crystal & case & theory & result \\
\hline
Y/W-codoped Hf0.5Zr0.5O2 in the antipolar Pbca phase, 6.25 cation% Y and 3.12 cation% W & 0 GPa, Zr15Hf14Y2WO64 quasirandom supercell, single configuration & r²SCAN+rVV10 & mean Bader net atomic charge on yttrium 2.25 e; mean Bader net atomic charge on hafnium 2.73 e; mean Bader net atomic charge on zirconium 2.69 e; mean Bader net atomic charge on tungsten 3.14 e; mean Bader net atomic charge on oxygen -1.35 e \\
antipolar orthorhombic (Pbca) HfO2 with Y on 12.5% of the cation sites and compensating vacancies on 3.12% of the O sites & clamped to the polar phase's (001) plane at +2% biaxial strain, in its own lowest orientation, one quasi-random Hf28Y4O62 cell & r²SCAN+rVV10 & mean Bader net atomic charge on yttrium 2.25 e; mean Bader net atomic charge on hafnium 2.72 e; mean Bader net atomic charge on oxygen -1.38 e \\
polar orthorhombic (Pca21) HfO2 with Y on 6.25% of the cation sites and Nb on 6.25% of the cation sites & polar-phase (001) in-plane lattice, ε∥ = -2%, this phase in its lowest-energy epitaxial orientation, single quasirandom Hf28Y2Nb2O64 supercell & r²SCAN+rVV10 & mean Bader net atomic charge on yttrium 2.25 e; mean Bader net atomic charge on hafnium 2.73 e; mean Bader net atomic charge on niobium 2.88 e; mean Bader net atomic charge on oxygen -1.35 e \\
polar orthorhombic (Pca21) Hf0.5Zr0.5O2 with Y on 3.12% of the cation sites and P on 3.12% of the cation sites & 0 GPa, Hf15Zr15YPO64 quasirandom supercell, single configuration & r²SCAN+rVV10 & mean Bader net atomic charge on yttrium 2.25 e; mean Bader net atomic charge on hafnium 2.73 e; mean Bader net atomic charge on zirconium 2.69 e; mean Bader net atomic charge on phosphorus 3.83 e; mean Bader net atomic charge on oxygen -1.36 e \\